Computed values

When tetragonal ordered Ge$_{0.2}$Si$_{0.8}$C (I-4m2) is calculated with PET-OMat-S (machine-learned potential), the single-crystal elastic constant C44 is 216.1 GPa.
When PbTiO2Se (P4/mmm) is calculated with SevenNet-l3i5 (machine-learned potential), the single-crystal elastic constant C44 is 21.53 GPa, the Voigt-Reuss-Hill Poisson ratio ν$_{VRH}$ is 0.285, the polycrystalline longitudinal sound velocity is 4.815 km/s, the transverse wave speed c$_{T}$ in a polycrystalline solid is 2.638 km/s and the Debye temperature derived from elastic moduli is 342.5 K.